{"compound": "CrTiMoO₆", "space_group": "P4₂nm", "method": "r²SCAN+U", "Cr-projected ⟨ω_ph⟩ [cm-1]": 313, "Ti-projected ⟨ω_ph⟩ [cm-1]": 271, "Mo-projected ⟨ω_ph⟩ [cm-1]": 239, "O-projected ⟨ω_ph⟩ [cm-1]": 455}
{"compound": "ZnGeF₆", "space_group": "P3̄1c", "system": "calculated at 600 K", "method": "r2SCAN", "frequency below which phonons contribute 50% of κ_L [cm-1]": 59, "frequency below which phonons contribute 90% of κ_L [cm-1]": 191}
{"compound": "CdGa₄Sb₄S", "space_group": "R3m", "method": "r²SCAN+rVV10", "largest phonon frequency in the Brillouin zone [cm-1]": 350, "zone-center wavenumber ν_LO of the highest longitudinal mode [cm-1]": 350, "arithmetic mean of the phonon frequencies [cm-1]": 152, "Debye temperature from the first moment of the phonon density of states [K]": 292, "largest phonon band gap [cm-1]": 68, "vibrational energy at 0 K [meV atom⁻¹]": 28.3}
{"compound": "Cs2Mo3O9(TeO3)", "space_group": "P63", "method": "r2SCAN", "remark": "without LO-TO splitting", "top zone-centre optical mode [cm-1]": 945}
{"compound": "LiNb₃O₈", "space_group": "Cm", "method": "r2SCAN", "remark": "signs depend on the cell's orientation", "piezoelectric tensor component e31 [C m⁻²]": 0.22, "piezoelectric tensor component e32 [C m⁻²]": -1.37, "piezoelectric tensor component e33 [C m⁻²]": 1.12, "piezoelectric tensor component e35 [C m⁻²]": -0.75}
{"compound": "CaLaCrSnO6", "space_group": "Pc", "method": "r²SCAN+U and HSE06", "maximum thickness-shear-mode (TSM) coupling coefficient k² [%]": 0.1, "highest e_31,f under substrate clamping [C m⁻²]": 0.20, "energy harvesting figure of merit in the optimum orientation [GPa]": 0.26}
{"compound": "Cu₂ZnGeTe₃S", "space_group": "Cm", "system": "electrons in the conduction band", "method": "r²SCAN+SOC", "remark": "The undoped crystal's own electrons and holes change the coefficient by 10 μV/K or more up to 10¹⁹ per cm³ at 300 K, up to 10²⁰ at 600 K and up to 10²⁰ at 900 K, and the second set's often at heavier doping and lower temperature too. Those values hang on the overlap, and on giving electrons and holes the same relaxation time. r2SCAN can close a real gap. HSE06 gives these bands a gap of 0.41 eV", "maximum PF/τ at 300 K [×10¹⁰ W/(m K² s)]": 3.2, "maximum PF/τ at 600 K [×10¹⁰ W/(m K² s)]": 11, "maximum PF/τ at 900 K [×10¹⁰ W/(m K² s)]": 21}
{"compound": "MgSb₂O₄", "space_group": "P4₂/mbc", "system": "calculated at 600 K", "method": "r2SCAN", "lattice thermal conductivity [W m⁻¹ K⁻¹]": 2.2, "lattice thermal conductivity κ_l in the absence of isotopic disorder [W m⁻¹ K⁻¹]": 2.2, "polycrystalline lattice thermal conductivity (100 nm grain size) [W m⁻¹ K⁻¹]": 1.9, "thermal diffusivity of the lattice [mm²/s]": 0.86, "ρc_v [MJ/(m³ K)]": 2.51, "heat-capacity-weighted anharmonic phonon linewidth as a percentage of frequency": 4.1}